{"formula": "Si(111), with one H on each top Si atom", "case": "etch step (*Si)3SiH + Br2(g) → (*Si)2SiHBr + *SiBr (Br2 breaking the Si-Si back bond), 1.15 nm² cell", "xc": "transition-state theory on RPBE//r2SCAN+rVV10", "remark": "r2SCAN+rVV10 missed its lab check on barriers; a lower path may exist", "log10 of the pseudo-first-order rate constant in s⁻¹ per free site, from the gas at 1 Torr and 25 °C": -18.9, "log10 of the pseudo-first-order rate constant in s⁻¹ per free site, from the gas at 1 Torr and 250 °C": -9.9, "log10 of the pseudo-first-order rate constant in s⁻¹ per free site, from the gas at 1 Torr and 600 °C": -4.9}